free pair of neutral gallium and indium atoms, pair energy minus the sum of the isolated-atom energies, lowest state found; scalar-relativistic PBE0 (remark: not checked against measurements); interaction energy at a separation of 0.7 Å 707.2 eV; interaction energy at a separation of 0.8 Å 436.7 eV; interaction energy at a separation of 0.9 Å 276.5 eV; interaction energy at a separation of 1 Å 172.7 eV; interaction energy at a separation of 1.1 Å 107.6 eV; interaction energy at a separation of 1.2 Å 67.84 eV
free pair of neutral calcium and tungsten atoms, pair energy minus the sum of the isolated-atom energies, lowest state found; scalar-relativistic CCSD(T) (remark: not checked against measurements; lacks spin-orbit coupling, which matters here); interaction energy at a separation of 1 Å 141.1 eV; interaction energy at a separation of 1.1 Å 90.30 eV; interaction energy at a separation of 1.2 Å 59.02 eV; interaction energy at a separation of 1.3 Å 38.65 eV; interaction energy at a separation of 1.4 Å 24.87 eV; interaction energy at a separation of 1.5 Å 15.86 eV
free pair of neutral silicon and zirconium atoms, pair energy minus the sum of the isolated-atom energies, lowest state found; scalar-relativistic PBE0 (remark: not checked against measurements); interaction energy at a separation of 1.1 Å 70.91 eV; interaction energy at a separation of 1.2 Å 45.62 eV; interaction energy at a separation of 1.3 Å 28.90 eV; interaction energy at a separation of 1.4 Å 18.14 eV; interaction energy at a separation of 1.5 Å 11.05 eV; interaction energy at a separation of 1.6 Å 6.177 eV
free pair of neutral helium and manganese atoms, pair energy minus the sum of the isolated-atom energies, lowest state found; scalar-relativistic Hartree-Fock (remark: not checked against measurements); interaction energy at a separation of 3.25 Å 0.073 eV
free pair of neutral vanadium and cesium atoms, pair energy minus the sum of the isolated-atom energies, lowest state found; scalar-relativistic PBE0 (remark: not checked against measurements); interaction energy at a separation of 0.7 Å 645.9 eV; interaction energy at a separation of 0.8 Å 408.0 eV; interaction energy at a separation of 0.9 Å 268.5 eV; interaction energy at a separation of 1 Å 177.6 eV; interaction energy at a separation of 1.1 Å 117.0 eV; interaction energy at a separation of 1.2 Å 78.91 eV
free pair of neutral aluminum and arsenic atoms, pair energy minus the sum of the isolated-atom energies, lowest state found; scalar-relativistic r2SCAN (remark: not checked against measurements); interaction energy at a separation of 1.1 Å 45.40 eV; interaction energy at a separation of 1.2 Å 30.39 eV; interaction energy at a separation of 1.3 Å 20.11 eV; interaction energy at a separation of 1.4 Å 12.88 eV; interaction energy at a separation of 1.5 Å 7.787 eV; interaction energy at a separation of 1.6 Å 4.244 eV
free pair of neutral carbon and phosphorus atoms, pair energy minus the sum of the isolated-atom energies, lowest state found; scalar-relativistic LDA (remark: not checked against measurements); interaction energy at a separation of 0.7 Å 93.46 eV; interaction energy at a separation of 0.8 Å 59.38 eV; interaction energy at a separation of 0.9 Å 34.32 eV; interaction energy at a separation of 1 Å 17.21 eV; interaction energy at a separation of 1.1 Å 6.274 eV; interaction energy at a separation of 1.2 Å -0.332 eV
free pair of neutral lithium and iron atoms, pair energy minus the sum of the isolated-atom energies, lowest state found; scalar-relativistic CCSD(T) (remark: not checked against measurements); interaction energy at a separation of 1.3 Å 4.006 eV; interaction energy at a separation of 1.4 Å 2.700 eV; interaction energy at a separation of 1.5 Å 1.772 eV; interaction energy at a separation of 1.6 Å 1.094 eV; interaction energy at a separation of 1.8 Å 0.246 eV; interaction energy at a separation of 2 Å -0.163 eV
free pair of neutral rubidium and tin atoms, pair energy minus the sum of the isolated-atom energies, lowest state found; scalar-relativistic ωB97M-V (remark: not checked against measurements); interaction energy at a separation of 0.3 Å 10911.4 eV; interaction energy at a separation of 0.35 Å 7463.1 eV; interaction energy at a separation of 0.4 Å 5223.3 eV; interaction energy at a separation of 0.45 Å 3690.4 eV; interaction energy at a separation of 0.5 Å 2694.3 eV; interaction energy at a separation of 0.6 Å 1551.2 eV
free pair of neutral tantalum and bismuth atoms, pair energy minus the sum of the isolated-atom energies, lowest state found; scalar-relativistic ωB97M-V (remark: not checked against measurements; lacks spin-orbit coupling, which matters here); interaction energy at a separation of 1.2 Å 150.9 eV; interaction energy at a separation of 1.3 Å 100.5 eV; interaction energy at a separation of 1.4 Å 66.83 eV; interaction energy at a separation of 1.5 Å 44.52 eV; interaction energy at a separation of 1.6 Å 29.60 eV; interaction energy at a separation of 1.8 Å 12.00 eV
free pair of neutral strontium and hafnium atoms, pair energy minus the sum of the isolated-atom energies, lowest state found; scalar-relativistic Hartree-Fock (remark: not checked against measurements); interaction energy at a separation of 0.35 Å 9278.1 eV; interaction energy at a separation of 0.4 Å 6353.5 eV; interaction energy at a separation of 0.45 Å 4483.9 eV; interaction energy at a separation of 0.5 Å 3206.3 eV; interaction energy at a separation of 0.6 Å 1674.6 eV; interaction energy at a separation of 0.7 Å 946.4 eV
free pair of neutral boron and tellurium atoms, pair energy minus the sum of the isolated-atom energies, lowest state found; scalar-relativistic LDA (remark: not checked against measurements); interaction energy at a separation of 0.15 Å 8588.3 eV; interaction energy at a separation of 0.2 Å 5040.4 eV; interaction energy at a separation of 0.25 Å 3157.1 eV; interaction energy at a separation of 0.3 Å 2077.3 eV; interaction energy at a separation of 0.35 Å 1435.9 eV; interaction energy at a separation of 0.4 Å 1035.9 eV
an isolated pair of neutral Si and Ar atoms, lowest electronic state found, relative to the separate atoms; scalar-relativistic ωB97M-V (remark: not checked against measurements); interaction energy at a separation of 0.15 Å 9126.1 eV; interaction energy at a separation of 0.2 Å 5267.8 eV; interaction energy at a separation of 0.25 Å 3313.2 eV; interaction energy at a separation of 0.3 Å 2249.4 eV; interaction energy at a separation of 0.35 Å 1632.2 eV; interaction energy at a separation of 0.4 Å 1193.3 eV
free pair of neutral beryllium and silver atoms, pair energy minus the sum of the isolated-atom energies, lowest state found; scalar-relativistic PBE0 (remark: not checked against measurements); interaction energy at a separation of 0.4 Å 757.5 eV; interaction energy at a separation of 0.45 Å 549.0 eV; interaction energy at a separation of 0.5 Å 409.1 eV; interaction energy at a separation of 0.6 Å 241.3 eV; interaction energy at a separation of 0.7 Å 147.2 eV; interaction energy at a separation of 0.8 Å 89.13 eV
free pair of neutral chromium and xenon atoms, pair energy minus the sum of the isolated-atom energies, lowest state found; scalar-relativistic CCSD(T) (remark: not checked against measurements); interaction energy at a separation of 1 Å 179.7 eV; interaction energy at a separation of 1.1 Å 118.3 eV; interaction energy at a separation of 1.2 Å 80.13 eV; interaction energy at a separation of 1.3 Å 54.82 eV; interaction energy at a separation of 1.4 Å 37.33 eV; interaction energy at a separation of 1.5 Å 25.66 eV
free pair of neutral ruthenium and tin atoms, pair energy minus the sum of the isolated-atom energies, lowest state found; scalar-relativistic MP2 (remark: not checked against measurements); interaction energy at a separation of 2 Å -1.902 eV
free pair of neutral selenium and lanthanum atoms, pair energy minus the sum of the isolated-atom energies, lowest state found; scalar-relativistic CCSD(T) (remark: not checked against measurements); interaction energy at a separation of 1 Å 230.4 eV; interaction energy at a separation of 1.1 Å 156.0 eV; interaction energy at a separation of 1.2 Å 106.2 eV; interaction energy at a separation of 1.3 Å 72.03 eV; interaction energy at a separation of 1.4 Å 48.54 eV; interaction energy at a separation of 1.6 Å 20.01 eV
free pair of neutral boron and rubidium atoms, pair energy minus the sum of the isolated-atom energies, lowest state found; scalar-relativistic Hartree-Fock (remark: not checked against measurements); interaction energy at a separation of 1.5 Å 7.853 eV; interaction energy at a separation of 1.6 Å 5.866 eV; interaction energy at a separation of 1.8 Å 3.242 eV; interaction energy at a separation of 2 Å 1.615 eV; interaction energy at a separation of 2.2 Å 0.627 eV; interaction energy at a separation of 2.4 Å 0.086 eV
free pair of neutral silicon and thallium atoms, pair energy minus the sum of the isolated-atom energies, lowest state found; scalar-relativistic LDA (remark: not checked against measurements); interaction energy at a separation of 0.25 Å 10533.3 eV; interaction energy at a separation of 0.3 Å 6758.8 eV; interaction energy at a separation of 0.35 Å 4558.4 eV; interaction energy at a separation of 0.4 Å 3180.5 eV; interaction energy at a separation of 0.45 Å 2265.8 eV; interaction energy at a separation of 0.5 Å 1645.8 eV
free pair of neutral krypton and indium atoms, pair energy minus the sum of the isolated-atom energies, lowest state found; scalar-relativistic PBE0 (remark: not checked against measurements); interaction energy at a separation of 0.7 Å 887.0 eV; interaction energy at a separation of 0.8 Å 543.4 eV; interaction energy at a separation of 0.9 Å 334.2 eV; interaction energy at a separation of 1 Å 211.2 eV; interaction energy at a separation of 1.1 Å 138.0 eV; interaction energy at a separation of 1.2 Å 92.73 eV
free pair of neutral neon and sodium atoms, pair energy minus the sum of the isolated-atom energies, lowest state found; scalar-relativistic ωB97M-V (remark: not checked against measurements); interaction energy at a separation of 2.4 Å 0.169 eV; interaction energy at a separation of 2.6 Å 0.122 eV; interaction energy at a separation of 2.8 Å 0.090 eV
an isolated pair of neutral Ne and Ga atoms, lowest electronic state found, relative to the separate atoms; scalar-relativistic MP2 (remark: not checked against measurements); interaction energy at a separation of 1.1 Å 29.77 eV; interaction energy at a separation of 1.2 Å 18.51 eV; interaction energy at a separation of 1.3 Å 11.79 eV; interaction energy at a separation of 1.4 Å 7.713 eV; interaction energy at a separation of 1.5 Å 5.183 eV; interaction energy at a separation of 1.6 Å 3.569 eV
free pair of neutral tin and tellurium atoms, pair energy minus the sum of the isolated-atom energies, lowest state found; scalar-relativistic LDA (remark: not checked against measurements); interaction energy at a separation of 0.35 Å 9480.6 eV; interaction energy at a separation of 0.4 Å 6621.9 eV; interaction energy at a separation of 0.45 Å 4806.5 eV; interaction energy at a separation of 0.5 Å 3562.5 eV; interaction energy at a separation of 0.6 Å 2014.7 eV; interaction energy at a separation of 0.7 Å 1177.7 eV
free pair of neutral selenium and bismuth atoms, pair energy minus the sum of the isolated-atom energies, lowest state found; scalar-relativistic PBE0 (remark: not checked against measurements; lacks spin-orbit coupling, which matters here); interaction energy at a separation of 1.8 Å 5.588 eV; interaction energy at a separation of 2 Å -0.098 eV; interaction energy at a separation of 2.2 Å -2.345 eV